Simulation summary

AcSe [No. 194] / r2SCAN+rVV10 / largest atom-resolved magnetic moment 0.14 μ_B / magnetisation μ_0M 0.00 T / unsigned degree of spin polarisation at E_F 0.0 % / FM stabilisation energy against the most favourable competing order -50.6 meV per magnetic atom